Within LDA, Mn5PbS6 (P3m1, trigonal) is found to have an electronic DOS in a window of about ±0.4 eV centered on the Fermi energy of 0.472 states/eV per atom, a spin polarization P close to the Fermi level of -23.98 % and a largest local magnetic moment (spin contribution) of 4.647 μ_B.
GeSb (Pmna, orthorhombic) was studied in r2SCAN+SOC, where its electronic DOS in a window of about ±0.4 eV centered on the Fermi energy equals 0.426 states/eV per atom.
Hg3Mn3Se2Te4 (P3m1, trigonal) was studied in GGA-PBEsol, where its electronic DOS in a window of about ±0.4 eV centered on the Fermi energy equals 0.382 states/eV per atom, its spin polarization P close to the Fermi level equals -70.00 % and its largest local magnetic moment (spin contribution) equals 4.182 μ_B.
Within TM, Pb6S5 (C2/m, monoclinic) is found to have an electronic DOS in a window of about ±0.4 eV centered on the Fermi energy of 0.200 states/eV per atom.
Within LDA, Ag2Al2GeTa (I4/mmm, tetragonal) is found to have an electronic DOS in a window of about ±0.4 eV centered on the Fermi energy of 0.388 states/eV per atom.
Within LDA+SOC, BaFeNiP2 (F222, orthorhombic) is found to have an electronic DOS in a window of about ±0.4 eV centered on the Fermi energy of 0.741 states/eV per atom, a largest local magnetic moment (spin contribution) of 0.856 μ_B and a highest atom-resolved orbital moment m_L in absolute value of 0.001 μ_B.
Within GGA-PBEsol, Fe5Ni6Al (Immm) (-0.75% uniaxial strain along [001]) is found to have an electronic DOS in a window of about ±0.4 eV centered on the Fermi energy of 0.795 states/eV per atom, a spin polarization P close to the Fermi level of -32.17 %, a largest local magnetic moment (spin contribution) of 2.659 μ_B, an energy difference ΔE with respect to the unstrained lattice of 0.256 meV/atom and a σ_uniaxial (tensile > 0) of -0.937 GPa.
SeW2 (C2/m, monoclinic) was studied in MVS, where its electronic DOS in a window of about ±0.4 eV centered on the Fermi energy equals 0.488 states/eV per atom.